monoclinic ScZn2Si2 (space group C2/m, monoclinic)
functional: r²SCAN
elastic tensor component C44: 62.7 GPa
elastic tensor component C55: 49.0 GPa
elastic tensor component C66: 57.3 GPa
elastic tensor component C15: -25.6 GPa
elastic tensor component C25: -2.9 GPa
elastic tensor component C35: -19.7 GPa